| Compound | Space group | Case | Functional | Remark | A_iso(¹³C) [MHz] | Axial component b of the carbon-13 hyperfine tensor (A∥ = a + 2b) [MHz] |
|---|---|---|---|---|---|---|
| 3C-CSi | F-43m | Rh-on-Si substitution (Rh(Si)), 3C polytype, charge -1, spin 1, about Cs symmetry, nucleus: C with 3 Si at 1.84 to 1.87 Å and 1 Rh at 2.02 Å, 2.02 Å from the atom with the most spin, mean of 2 alike | r2SCAN on HSE06 geometries | the ground state is unsure; in a test radical the isotropic part was over 25% off the all-electron value | 4.32 | 4.49 |